Computed values

Compound	Space group	System	Theory	Result
WMoPdSi3	Amm2	-	TPSS	density of states within about 0.2 eV of the Fermi level 0.740 states/eV per atom
Pt<sub>6</sub>ZnAl	P4/mmm	fixed Pt<sub>6</sub>ZnSn cell	PBE	density of states within about 0.2 eV of the Fermi level 0.839 states/eV per atom
ordered TaGa<sub>0.5</sub>Al<sub>0.5</sub>	Pmmm	(001) biaxial strain, ε = -2.25%	PBE	density of states within about 0.2 eV of the Fermi level 0.400 states/eV per atom; mean Fermi velocity 5.772 10⁵ m/s
InTe	Fm-3m	-	PW91	density of states within about 0.2 eV of the Fermi level 0.509 states/eV per atom; mean Fermi velocity 9.135 10⁵ m/s
RuCoNiSi<sub>6</sub>	P3m1	(0001) biaxial strain, ε = -0.75%	LDA	density of states within about 0.2 eV of the Fermi level 0.346 states/eV per atom
cubic perovskite CsCuCl<sub>3</sub>	-	-	SCAN	density of states within about 0.2 eV of the Fermi level 0.333 states/eV per atom; shear modulus (Hill average) 23.85 GPa; Young's modulus (Hill average) 60.36 GPa; elastic constant C11 67.23 GPa; elastic constant C12 30.63 GPa; elastic constant C44 28.49 GPa
Ga<sub>2</sub>Se<sub>2</sub>Te	R-3m	fixed Sb<sub>2</sub>Se<sub>2</sub>Te cell	rev-vdW-DF2	density of states within about 0.2 eV of the Fermi level 0.507 states/eV per atom
Rb	Im-3m	-	LDA+SOC	density of states within about 0.2 eV of the Fermi level 0.909 states/eV per atom; mean Fermi velocity 7.174 10⁵ m/s